DFT results

Q: What does r²SCAN+rVV10 give for a freestanding (011)-oriented ZrO2 thin film 8 cation layers thick, cut from the ferroelectric orthorhombic Pca2_1 phase (polarization along c, HCl adsorbed on both sides, 1 per side per 38 Å² surface cell) (remark: not checked against measurements)?
A: The energy of the parent bulk crystal relative to the bulk monoclinic (P21/c) phase is 34.8 meV per cation.

Task: estimate the PBEsol on HSE06 geometries result for substitutional iron on the gallium site in wurtzite gallium nitride (P63mc) (charge -1, spin 2, about Cs symmetry, nucleus: Ga with 4 N at 1.91 to 1.96 Å, 3.17 Å from the atom with the most spin, mean of 2 alike) (remark: not a gapped ground state in this method).
Answer: ⁶⁹Ga quadrupole coupling constant -11.5 MHz and Voronoi atomic spin population ρ 0.011 electrons